Calculated properties

With DFT (LDA), we obtain for Cu3Al (Pmmn) (-2% biaxial strain in the (001) plane) an average DOS within approximately ±0.2 eV of the Fermi level of 0.293 states/eV per atom.
With LAK, we obtain for Cd4SSeTe2 (P3m1, no. 156) (30% unlike-species pairs, P3m1 ordering) (remark: doubtful: it includes the strain energy of another functional's geometry) an energy per atom referenced to the P3m1-ordered phase with 20% unlike pairs of 1.462 meV/atom.
Calculations on tetragonal silver monoxide (AgO) (No. 131) (+1.6% biaxial (001) strain at constant perpendicular cell length) with PET-OMAD-S (machine-learned potential) yield an E$_{strain}$ of 4.728 meV/atom and a mean biaxial stress (tension positive) of 3.233 GPa.
Calculations on monoclinic Sc$_{2}$InAl$_{2}$N$_{5}$ (No. 12) with PW91 yield an average volume per atom of 10.6 Å^3/atom.